crystal	space group	system	method	remark	result
SrMgZnF6	P-31c, trigonal	Vac_F, in the growth that favours it most	r2SCAN with HSE06 band edges	further charges may be stable	formation energy (charge +1, Fermi level at VBM) -3.39 eV; formation energy (charge 0, Fermi level at VBM) 2.44 eV; formation energy (charge -1, Fermi level at VBM) 8.26 eV
Pr2Be2GeO7	P-421m	(201) surface, ending in 2 O over O, from the bulk band edges	HSE	4f levels left out	EA 1.0 eV
Y7Ru2Te2	Imm2	(001) surface, ending in 2 Y over Y	r²SCAN	-	work function φ 2.9 eV
Ag3FeF8 (100) surface	P1, triclinic	outermost layer Ag, subsurface F, from the bulk band edges	r²SCAN	-	VBM depth below vacuum 7.0 eV